Calculated properties

ZnGa4As4S (R3m, No. 160) by r2SCAN meta-GGA → enthalpy of formation -0.54 eV atom⁻¹